With rev-vdW-DF2, we obtain for the band of the antisymmetric deformation of CH3 bonded to Si (6 modes per cell) at the reacting site before the step O-SiMe3* + ZrCl4 → O-ZrCl3* + SiMe3Cl (earlier: SiMe3(NMe2) binds at O-H and loses NMe2 as HNMe2) on hydroxylated α-cristobalite SiO2(101) (single silanols, 4.9 OH/nm²) (computational cell 1.6 nm² in area) (remark: such values missed their lab check in r2SCAN+rVV10) a mean harmonic wavenumber weighted by IR intensity of 1414 1/cm.
With rev-vdW-DF2, we obtain for the band of the bend of CH bonded to two C and two Mo (mixed with the skeletal bend at CH bonded to two C and two Mo; bend of CH bonded to two C and Mo; the 5th highest in wavenumber of 5 such; one mode per cell) at the reacting site after the step C5H5* → C5H4* + H* (earlier: Cp is adsorbed alone) on bare Mo(110) (1.1 nm² cell) (remark: such values missed their lab check in r2SCAN+rVV10; the product may have lower forms) a harmonic vibrational wavenumber ν̃ of 803 1/cm.
With r2SCAN+rVV10, we obtain for a gain peak (mostly the Si-H stretch of SiH bonded to three Ru) in the infrared difference spectrum (after less before, reacting groups only, field normal to the surface, 20 cm-1 line width) of the step SiH3* → SiH2* + H* (earlier: SiH4 dissociates at its bond to H) on bare Ru(0001) (1.0 nm² cell) (remark: such values missed their lab check in r2SCAN+rVV10; other bonds also changed, which the equation doesn't show; the product may have lower forms) a harmonic vibrational wavenumber ν̃ of 2161 1/cm.
Calculations on the Mn_Ga–P_N complex in α-GaN (charge 0, C3v symmetry, local vibrational mode: the highest of 2, mainly a stretch of Mn-P, in a phonon gap) with r2SCAN (remark: its lab check passed, but had no case like this) yield an ω_harm of 462 1/cm.
With rev-vdW-DF2, we obtain for the band of the rock of CH2 bonded to C and N (mixed with the rock of CH3 bonded to C; the lower in wavenumber of 2 such; one mode per cell) at the reacting site before the step N-Hf(NH2)(NEtMe)2* + NH3 → N-Hf(NH2)2(NEtMe)* + HNEtMe (earlier: Hf(NEtMe)4 binds at N-H and loses NEtMe as HNEtMe, then NH3 replaces the grafted group's NEtMe with NH2, releasing HNEtMe) on β-Si3N4(0001) surface terminated with 6.0 NH2 and 6.0 NH per nm² (computational cell 1.5 nm² in area) (remark: such values missed their lab check in r2SCAN+rVV10) a harmonic vibrational wavenumber ν̃ of 784 1/cm.
With r2SCAN+rVV10, we obtain for the band of the bend of SiH bonded to three Si (the lower in wavenumber of 2 such; 2 modes per cell) at the reacting site after the step Ge2H6(g) → GeH3* + GeH3* (at two bonded surface atoms (bare Si and bare Ge)) on otherwise hydrogen-terminated Si(110) surface (computational cell 1.3 nm² in area) (remark: the product may have lower forms) a mean harmonic wavenumber weighted by IR intensity of 613 1/cm and a harmonic wavenumber ν̃ of the deuterated analogue (D instead of H) of 462 1/cm.
With HSE06 at r2SCAN's lattice, we obtain for the C_O–Si_Al complex in corundum (Al2O3) (charge 0, C1 symmetry, local vibrational mode: the only one, mainly a stretch of Si-C) (remark: its lab check passed, but had no case like this) an ω_harm of 1003 1/cm.